First-principles data

r2SCAN+rVV10 run on film of tetragonal WSi2(001) on cubic OsSi(100) (remark: this method failed a lab check: work of separation) finished: work of separation = 4.38 J/m2
r2SCAN+rVV10 with HSE06 band edges run on ε-GaSe(0001) on a hexagonal WSe2(0001) substrate (remark: this method missed its lab check) finished: valence band lineup (GaSe measured from WSe2) = -0.35 eV, conduction band lineup (GaSe measured from WSe2) = 0.01 eV
r2SCAN+rVV10 run on film of hexagonal LaCu2(10-10) on cubic ScNiBi(110) (remark: this method failed a lab check: work of separation) finished: work of separation = 2.36 J/m2
r²SCAN run on GaW/amorphous Al2O3 (remark: a learned potential made the glass) finished: Φm of the separated electrode = 4.380 eV, unrelaxed work of adhesion = 0.664 J/m2
r²SCAN run on Er3Si5 in contact with O-terminated diamond(111) finished: interfacial energy per unit area (γ_int) = -5.78 J/m2
HSE06 + SOC run on Ge/ZnxCd1−xSe (x = 0.9375), pseudomorphic on GaAs(110) finished: valence band lineup (Ge measured from Zn0.9375Cd0.0625Se) = 1.505 eV, computed band gap of Ge = 0.711 eV, computed band gap of Zn0.9375Cd0.0625Se = 2.234 eV
r2SCAN with HSE06 band edges run on Pt3Ir/amorphous ZrO2 (remark: a learned potential made the glass; doubtful) finished: p-type Schottky barrier = 2.862 eV
r2SCAN+rVV10 with HSE06 band edges run on tetragonal BiOF(001) on a cubic GeTe(100) substrate finished: valence band lineup (BiOF measured from GeTe) = -3.17 eV